Computed values

protonolysis reaction PtF6(g) + CH3CH2OH(g) → Pt(CH3CH2O)F5(g) + HF(g) by ωB97M-V//ωB97X-D3(BJ) (remark: this method missed its lab check on transition metals' reaction enthalpies; strong spin-orbit coupling is left out) => heat of reaction ΔH at 298 K -172.3 kJ mol⁻¹, ΔG_r at 1 bar and 100 °C -171.5 kJ mol⁻¹, ΔG_r at 1 bar and 200 °C -171.1 kJ mol⁻¹, ΔG_r at 1 bar and 300 °C -170.9 kJ mol⁻¹, ΔG_r at 1 bar and 400 °C -170.8 kJ mol⁻¹
bimolecular gas-phase exchange Sn(CH3)Cl3 + Al(CH3)3 → Sn(CH3)2Cl2 + Al(CH3)2Cl by r2SCAN-D4//ωB97X-D3(BJ) (remark: not checked against measurements) => heat of reaction ΔH at 298 K -82.5 kJ mol⁻¹
protonolysis reaction GeH4(g) + CH3CH2OH(g) → GeH3OCH2CH3(g) + H2(g) by r2SCAN-D4//ωB97X-D3(BJ) => heat of reaction ΔH at 298 K -17.1 kJ mol⁻¹
the gas-phase protolysis Si(OCH3)(OH)3 + H2O → Si(OH)4 + CH3OH by CCSD(T)//ωB97X-D3(BJ) => heat of reaction ΔH at 298 K 3.8 kJ mol⁻¹
bimolecular gas-phase exchange Ta(CH3)3Cl2 + Zn(C2H5)2 → Ta(C2H5)(CH3)3Cl + Zn(C2H5)Cl by CCSD(T)//ωB97X-D3(BJ) (remark: not checked against measurements) => heat of reaction ΔH at 298 K 27.8 kJ mol⁻¹
protonolysis reaction Al(CH3)2Cl(g) + PH3(g) → Al(CH3)(PH2)Cl(g) + CH4(g) by PBE0-D3(BJ)//ωB97X-D3(BJ) => heat of reaction ΔH at 298 K -50.0 kJ mol⁻¹
bimolecular gas-phase exchange TaH3(CH3O)2 + SiH4 → TaH4(CH3O) + SiH3OCH3 by PW6B95-D3(BJ)//ωB97X-D3(BJ) (remark: not checked against measurements) => heat of reaction ΔH at 298 K 128.2 kJ mol⁻¹
gas-phase abstraction by H from Cu(N,N'-dimethylacetamidinate), giving Cu(CH3NC(CH3)NCH2) + H2, Me-amd: N,N'-dimethylacetamidinate by r2SCAN-D4//ωB97X-D3(BJ) (remark: the same calculation in ωB97M-V missed its lab check on transition metals' reaction enthalpies) => heat of reaction ΔH at 298 K -139.5 kJ mol⁻¹
Ta(CH3)3Cl2 + SiF2 → Ta(SiClF2)(CH3)3Cl (insertion, gas phase) by r2SCAN-D4//ωB97X-D3(BJ) (remark: the same calculation in ωB97M-V missed its lab check on transition metals' reaction enthalpies) => heat of reaction ΔH at 298 K -89.1 kJ mol⁻¹
the gas-phase protolysis RuH2(PF3)4 + HCl → RuHCl(PF3)4 + H2 by PBE0-D3(BJ)//ωB97X-D3(BJ) (remark: the same calculation in ωB97M-V missed its lab check on transition metals' reaction enthalpies) => heat of reaction ΔH at 298 K -8.0 kJ mol⁻¹
the gas-phase protolysis Nb(CH3O)5 + N2H4 → Nb(NH2NH)(CH3O)4 + CH3OH by PBE0-D3(BJ)//ωB97X-D3(BJ) (remark: the same calculation in ωB97M-V missed its lab check on transition metals' reaction enthalpies) => heat of reaction ΔH at 298 K 24.7 kJ mol⁻¹
gas-phase protolysis TiCpCl3 + CH3OH → Ti(CH3O)Cl3 + CpH by r2SCAN-D4//ωB97X-D3(BJ) (remark: the same calculation in ωB97M-V missed its lab check on transition metals' reaction enthalpies) => heat of reaction ΔH at 298 K 0.6 kJ mol⁻¹